{"compound": "MnSnF6", "space_group": "R-3", "method": "r2SCAN+U shifted to the HSE06 gap", "refractive index at long wavelengths": 1.47, "electronic permittivity": 2.15, "refractive index at 589 nm": 1.48, "birefringence at long wavelengths": 0.007, "birefringence at 589 nm": 0.007, "Abbe number": 52}
{"compound": "RbHgFe2Br8", "space_group": "No. 2", "method": "r2SCAN+U+rVV10 shifted to the HSE06 gap", "refractive index at long wavelengths": 1.97, "electronic permittivity": 3.87, "refractive index at 589 nm": 2.07, "birefringence at long wavelengths": 0.033, "birefringence at 589 nm": 0.127, "onset of direct absorption at 1 per μm [eV]": 1.92}
{"compound": "YWN3", "space_group": "No. 40", "method": "r2SCAN shifted to the HSE06 gap", "refractive index at long wavelengths": 2.57, "electronic permittivity": 6.63, "refractive index at 589 nm": 2.74, "birefringence at long wavelengths": 0.082, "birefringence at 589 nm": 0.096, "onset of direct absorption at 1 per μm [eV]": 2.81}
{"compound": "K2Bi2US6", "space_group": "No. 12", "method": "r2SCAN+rVV10 shifted to the HSE06 gap", "refractive index at long wavelengths": 2.37, "electronic permittivity": 5.60, "refractive index at 589 nm": 2.48, "birefringence at long wavelengths": 0.263, "birefringence at 589 nm": 0.321, "onset of direct absorption at 1 per μm [eV]": 3.15}
{"compound": "C14H10CoN8O2", "space_group": "No. 12", "method": "r2SCAN+rVV10 shifted to the HSE06 gap", "refractive index at long wavelengths": 1.71, "electronic permittivity": 2.94, "refractive index at 589 nm": 1.75, "birefringence at long wavelengths": 0.073, "birefringence at 589 nm": 0.088, "Abbe number": 32}
{"compound": "columbite-type NiV2O6", "space_group": "Pbcn", "method": "r2SCAN+U shifted to the HSE06 gap", "refractive index at long wavelengths": 2.63, "electronic permittivity": 6.93, "refractive index at 589 nm": 2.84, "birefringence at long wavelengths": 0.214, "birefringence at 589 nm": 0.277, "Abbe number": 9.6}
{"compound": "PuTaO4", "space_group": "P2/c", "method": "r2SCAN shifted to the HSE06 gap", "refractive index at long wavelengths": 2.12, "electronic permittivity": 4.48, "refractive index at 589 nm": 2.17, "birefringence at long wavelengths": 0.154, "birefringence at 589 nm": 0.182, "Abbe number": 24}
{"compound": "Ag6Si2O7 (silver disilicate)", "space_group": "No. 13", "method": "r2SCAN shifted to the HSE06 gap", "refractive index at long wavelengths": 2.19, "electronic permittivity": 4.79, "refractive index at 589 nm": 2.37, "birefringence at long wavelengths": 0.025, "birefringence at 589 nm": 0.092, "onset of direct absorption at 1 per μm [eV]": 2.15}